Crystal	Space group	Functional	Result
PbBiFeS4	P-1	r²SCAN	largest atomic moment 3.34 μB; magnetisation 0.00 T; lead of parallel spins over the best other order -607 meV per magnetic atom
cubic double perovskite Ba2YIrO6	-	r²SCAN	largest atomic moment 0.85 μB; magnetisation 0.16 T; size of the spin polarisation at Fermi level 100 %; lead of parallel spins over the best other order 45.1 meV per magnetic atom